DFT results

Within r2SCAN+rVV10, a (110) slab of Sc2Zr2O7 (space group C2/m) (10.6 Å thin film) (remark: doubtful: it includes the strain energy of another functional's geometry) is found to have an E_surf of 1.03 J/m^2. The (010) surface of RhGeTe (space group Pbca) (9.6 Å film) was studied in GGA-PBEsol, where its E_surf equals 1.14 J/m^2. A (10-10) slab of Zr3Ir2RhAl3 (space group P-62m) (6.1 Å thin film) was studied in MACE-MPA-0 (machine-learned potential), where its E_surf equals 1.93 J/m^2. Within r²SCAN, the (100) surface of CuInS2 (space group Pnma) (6.4 Å film) is found to have an E_surf of 0.37 J/m^2. Within r²SCAN, a (101) slab of Ca5Mg4Al (space group P4/mmm) (7.6 Å thin film) is found to have an E_surf of 0.76 J/m^2. The (100) surface of Ag2Cu5 (space group I4/mmm) (6.9 Å film) was studied in BLYP (remark: doubtful: it includes the strain energy of another functional's geometry), where its E_surf equals 1.02 J/m^2. A (100) slab of Pt2Ni2Cu5Al (space group C2) (4.2 Å thin film) was studied in HISS (remark: doubtful: it includes the strain energy of another functional's geometry), where its E_surf equals 1.58 J/m^2. A (001) slab of La2PtN2 (space group I4/mmm) (12.6 Å thin film) was studied in HSE12+SOC (remark: doubtful: it includes the strain energy of another functional's geometry), where its E_surf equals 1.44 J/m^2. A (010) slab of Sc3InN4 (space group Pmmn) (11.3 Å thin film) was studied in r2SCAN+D3(BJ)-ATM+SOC, where its E_surf equals 1.42 J/m^2. Within SevenNet-0 (machine-learned potential), a (100) slab of YBO2Se (space group Cmc2_1) (11.2 Å thin film) is found to have an E_surf of 0.34 J/m^2. Within r²SCAN, a (010) slab of KSr2RuO5 (space group Immm) (9.1 Å thin film) (remark: not the ground state) is found to have an E_surf of 1.08 J/m^2. Within GGA-PBEsol, a (010) slab of Pt5Ni (space group Cmmm) (17.4 Å thin film) is found to have an E_surf of 2.12 J/m^2. A (100) slab of Fe3RhPd2 (space group Cmmm) (7.5 Å thin film) was studied in MACE-MPA-0 (machine-learned potential), where its E_surf equals 1.79 J/m^2. Within r²SCAN, the (010) surface of Nb3As2P (space group Imm2) (10.2 Å film) is found to have an E_surf of 2.62 J/m^2. Within MACE-MPA-0 (machine-learned potential), the (110) surface of Ta3MnRu2 (space group P4/mmm) (8.6 Å film) is found to have an E_surf of 2.16 J/m^2. The (010) surface of Ta2Rh3 (space group Fdd2) (13.1 Å film) was studied in r²SCAN, where its E_surf equals 2.89 J/m^2. A (11-20) slab of Ti4CP2N (space group P-3m1) (4.7 Å thin film) was studied in HSE (remark: doubtful: it includes the strain energy of another functional's geometry), where its E_surf equals 2.28 J/m^2. Within r²SCAN, a (110) slab of fergusonite lanthanum niobate (space group C2/c) (9.8 Å thin film) is found to have an E_surf of 1.06 J/m^2. A (100) slab of ZrAu2 (space group I4/mmm) (5.3 Å thin film) was studied in LDA, where its E_surf equals 2.45 J/m^2. A (001) slab of AgAuTe (space group C2/m) (5.6 Å thin film) was studied in HSE (remark: doubtful: it includes the strain energy of another functional's geometry), where its E_surf equals 0.22 J/m^2. The (10-10) surface of Cs5CuAs2 (space group R-3m) (8.8 Å film) was studied in HSE12s (remark: doubtful: it includes the strain energy of another functional's geometry), where its E_surf equals 0.23 J/m^2. A (10-10) slab of YZrP2 (space group R-3m) (6.6 Å thin film) was studied in GGA-PBEsol, where its E_surf equals 2.08 J/m^2. Within r²SCAN, the (11-20) surface of Au3Cu (space group R-3m) (8.5 Å film) is found to have an E_surf of 1.19 J/m^2. Within r2SCAN+rVV10, the (100) surface of BaAu2BiSb (space group P4/nmm) (7.4 Å film) (remark: doubtful: it includes the strain energy of another functional's geometry) is found to have an E_surf of 0.66 J/m^2. Within r²SCAN, the (110) surface of Y8FeGa2 (space group C2/m) (9.5 Å film) is found to have an E_surf of 1.02 J/m^2. A (010) slab of Na6CdGe2 (space group C2/m) (5.2 Å thin film) was studied in HSE12s (remark: doubtful: it includes the strain energy of another functional's geometry), where its E_surf equals 0.32 J/m^2. A (100) slab of Pt5Al (space group C2/m) (5.7 Å thin film) was studied in MEAM (force field), where its E_surf equals 2.33 J/m^2. The (001) surface of ScNi4As2 (space group P42/mnm) (5.6 Å film) was studied in HSE (remark: doubtful: it includes the strain energy of another functional's geometry), where its E_surf equals 1.71 J/m^2. A (101) slab of Au2Sn (space group I4/mmm) (10.2 Å thin film) was studied in r2SCAN+SOC (remark: doubtful: it includes the strain energy of another functional's geometry), where its E_surf equals 0.59 J/m^2. The (001) surface of Ge3Te4 (space group C2/m) (12.4 Å film) was studied in GAM (remark: doubtful: it includes the strain energy of another functional's geometry), where its E_surf equals -0.03 J/m^2. A (110) slab of Ti2Se (space group C2/m) (9.8 Å thin film) was studied in GGA-PBEsol, where its E_surf equals 1.52 J/m^2. Within r2SCAN+D3(BJ)-ATM, a (100) slab of Ti3Ru4Al (space group I4/mmm) (8.6 Å thin film) is found to have an E_surf of 3.01 J/m^2.